Simulation summary

interstitial F in loosely packed, low-density amorphous InGaZnO4 (4.75 g/cm³), fluorine incorporated as fluoride, bridging two zinc atoms at 2.00 and 2.07 Å, defect charge -1
functional: DFT-r2SCAN
remark: a learned potential made the glass
ω_max of the defect (harmonic, host fixed): 356 cm^-1
AIM charge q(F) of that atom: -0.81 e

one Cl atom replacing one O atom in amorphous In-Ga-Zn oxide (In:Ga:Zn atomic ratio 2:1:1), charge +1, as a chloride ion, with Cl bonded to Ga at 2.33 Å, Zn at 2.50 Å, In at 2.50 Å
functional: DFT-r2SCAN
remark: a learned potential made the glass
ω_max of the defect (harmonic, host fixed): 290 cm^-1
AIM charge q(Cl) of that atom: -0.64 e

one Cl atom replacing one O atom in amorphous In-Ga-Zn oxide (In:Ga:Zn atomic ratio 1:4:1), charge -1, as a chloride ion, with two electrons trapped near it, with Cl bonded to Ga at 2.44 Å, Zn at 2.55 Å, Ga at 2.57 Å
functional: DFT-r2SCAN
remark: a learned potential made the glass; the ion has left its site, so it's more like an interstitial near a neutral vacancy
ω_max of the defect (harmonic, host fixed): 243 cm^-1
AIM charge q(Cl) of that atom: -0.68 e

interstitial F in amorphous In-Ga-Zn-O with an In:Ga:Zn atomic ratio of 1:2:1, charge -1, as a fluoride ion, with F bonded to Zn at 2.05 Å, Zn at 2.14 Å, In at 2.38 Å
functional: DFT-r2SCAN
remark: a learned potential made the glass
ω_max of the defect (harmonic, host fixed): 320 cm^-1
AIM charge q(F) of that atom: -0.80 e

N on O's site in amorphous In-Ga oxide (In:Ga = 2:1), charge -1, as a nitride ion, with N bonded to Ga at 1.84 Å, In at 2.09 Å, In at 2.13 Å
functional: DFT-r2SCAN
remark: a learned potential made the glass
ω_max of the defect (harmonic, host fixed): 748 cm^-1
AIM charge q(N) of that atom: -1.56 e

Cl on O's site in amorphous In-Ga-Zn oxide (In:Ga:Zn = 1:3:2), charge -1, as a chloride ion, with two electrons trapped near it, with Cl bonded to Zn at 2.44 Å, Ga at 2.45 Å, Zn at 2.64 Å
functional: DFT-r2SCAN
remark: a learned potential made the glass; the ion has left its site, so it's more like an interstitial near a neutral vacancy
ω_max of the defect (harmonic, host fixed): 269 cm^-1
AIM charge q(Cl) of that atom: -0.68 e

Cl on O's site in amorphous Ga-Zn oxide (Ga:Zn = 1:5), charge -1, as a chloride ion, with two electrons trapped near it, with Cl bonded to Zn at 2.35 Å, Zn at 2.47 Å
functional: DFT-r2SCAN
remark: a learned potential made the glass; the ion has left its site, so it's more like an interstitial near a neutral vacancy
ω_max of the defect (harmonic, host fixed): 260 cm^-1
AIM charge q(Cl) of that atom: -0.69 e

F_O defect in a-In-Ga-O (In/Ga = 1/5), fluorine incorporated as fluoride, bridging two gallium atoms at 1.91 and 2.12 Å, defect charge +1
functional: DFT-r2SCAN
remark: a learned potential made the glass
ω_max of the defect (harmonic, host fixed): 395 cm^-1
AIM charge q(F) of that atom: -0.79 e

absorbed moisture (a single H2O, molecular or as two -OH groups) in amorphous indium-gallium-zinc oxide with a metal atom ratio of 5:1:6, charge 0, as a whole molecule, with O bonded to Zn at 2.05 Å, Zn at 2.29 Å
functional: DFT-r2SCAN
remark: a learned potential made the glass
ω_max of the defect (harmonic, host fixed): 2870 cm^-1
AIM charge q(O) of that atom: -1.31 e

one N atom replacing one O atom in amorphous In-Ga-Zn oxide (In:Ga:Zn atomic ratio 2:1:3), charge -1, as a nitride ion, with N bonded to Ga at 1.92 Å, Zn at 2.06 Å, In at 2.16 Å, In at 2.16 Å
functional: DFT-r2SCAN
remark: a learned potential made the glass
ω_max of the defect (harmonic, host fixed): 633 cm^-1
AIM charge q(N) of that atom: -1.57 e

absorbed moisture (a single H2O, molecular or as two -OH groups) in amorphous indium-gallium-zinc oxide with a metal atom ratio of 2:3:1, charge 0, as a whole molecule, with O bonded to In at 2.26 Å
functional: DFT-r2SCAN
remark: a learned potential made the glass
ω_max of the defect (harmonic, host fixed): 3278 cm^-1
AIM charge q(O) of that atom: -1.29 e

one F atom replacing one O atom in amorphous In-Ga-Zn oxide (In:Ga:Zn atomic ratio 1:1:2), charge +1, as a fluoride ion, with F bonded to Zn at 2.05 Å, Zn at 2.09 Å, In at 2.21 Å
functional: DFT-r2SCAN
remark: a learned potential made the glass
ω_max of the defect (harmonic, host fixed): 342 cm^-1
AIM charge q(F) of that atom: -0.80 e

interstitial O in amorphous In-Ga-Zn-O with an In:Ga:Zn atomic ratio of 4:1:1, charge -2, as an oxide ion, with O bonded to Ga at 1.86 Å, In at 2.09 Å, In at 2.10 Å
functional: DFT-r2SCAN
remark: a learned potential made the glass
ω_max of the defect (harmonic, host fixed): 631 cm^-1
AIM charge q(O) of that atom: -1.31 e

one F atom replacing one O atom in amorphous In-Ga-Zn oxide (In:Ga:Zn atomic ratio 1:3:6), q = +1, fluoride, d(F–Zn) = 1.98 Å, 2.04 Å, 2.23 Å
functional: DFT-r2SCAN
remark: a learned potential made the glass
ω_max of the defect (harmonic, host fixed): 398 cm^-1
AIM charge q(F) of that atom: -0.79 e